First-principles data

r²SCAN predicts that a (100)-oriented HfCoNi₄ surface (F4̄3m, no. 216) has a surface energy γ of 2.46 J/m².
r²SCAN gives a (022̄1)-oriented Al₃VO₇ surface (R3, no. 146) a surface energy γ of 1.22 J/m².
r²SCAN predicts that the (210) surface of nantokite (CuCl) (remark: perhaps lowered by a distortion) has a surface energy γ of 0.13 J/m².
r²SCAN gives a (110)-oriented Hf₁₂Zr₃CrC₁₆ surface (Im3̄m, no. 229) a surface energy γ of 2.99 J/m².
r²SCAN predicts that a (112̄0)-oriented LiHoGe surface (P6̄2m, no. 189) has a surface energy γ of 1.37 J/m².
r²SCAN gives a (114)-oriented VWB₂ surface (I4₁md, no. 109) a surface energy γ of 3.49 J/m².
r²SCAN predicts that a (0001)-oriented BaIn₂Pb₂Sb₂ surface (R3̄m, no. 166) has a surface energy γ of 0.46 J/m².
r²SCAN gives the (0001) surface of TiNb4Te8 (P63/mmc) a surface energy γ of 0.48 J/m².
r2SCAN+rVV10 predicts that a (103)-oriented In₂Ge₂Te surface (I4₁/amd, no. 141) has a surface energy γ of 0.66 J/m².
r²SCAN gives a (210)-oriented ScAsS surface (Pnma, no. 62) a surface energy γ of 0.58 J/m².
r2SCAN+U gives a (001)-oriented MgVSiO₄ surface (Imma, no. 74) a surface energy γ of 1.43 J/m².
r²SCAN predicts that a (130)-oriented TaFe₇C surface (Cmmm, no. 65) has a surface energy γ of 2.31 J/m².
r2SCAN+rVV10 predicts that the (001) surface of Cu2ZnFeAl3Te8 (P-421m) (remark: may be polar) has a surface energy γ of 0.42 J/m².
PBEsol predicts that the (21-31) surface of Re3Si (R-3c) has a surface energy γ of 2.52 J/m².
r2SCAN+rVV10 gives the (01-12) surface of CoBr2 (P-3m1) a surface energy γ of 0.44 J/m².
r²SCAN gives the (0001) surface of Sc3SiB4 (P-6m2) a surface energy γ of 2.28 J/m².
r2SCAN+rVV10 predicts that the (001) surface of Hg3ZnTe4 (I-42m) has a surface energy γ of 0.26 J/m².
r²SCAN gives a (120)-oriented ClF₅ surface (I4, no. 79) a surface energy γ of 0.01 J/m².
r²SCAN predicts that a (100)-oriented ThMnAl surface (Imma, no. 74) has a surface energy γ of 1.51 J/m².
r²SCAN gives the (151) surface of MnPd4H (Cmmm) a surface energy γ of 1.30 J/m².
r²SCAN gives a (110)-oriented Ba(BF₄)₂ surface (Fddd, no. 70) (remark: perhaps lowered by a distortion) a surface energy γ of 0.23 J/m².
r²SCAN predicts that a (100)-oriented Li₂MnGaN₄ surface (I4̄, no. 82) (no spin) (remark: may be polar) has a surface energy γ of 1.09 J/m².
r²SCAN predicts that the (012) surface of Mn3IrAl (P212121) has a surface energy γ of 1.98 J/m².
r²SCAN gives a (112̄1)-oriented MnCoAs surface (P6̄2m, no. 189) a surface energy γ of 0.98 J/m².